formula, space group, method, largest longitudinal e [C/m²], largest longitudinal d [pC/N], largest shear d [pC/N], size of hydrostatic d [pC/N], largest longitudinal g [mV m/N], largest thickness coupling k2 [%]
ordered Mg₀.₅Cd₀.₅Te, P3m1, r²SCAN+rVV10 and r²SCAN, 0.20, 5.3, 8.6, 0.3, 66.5, 0.7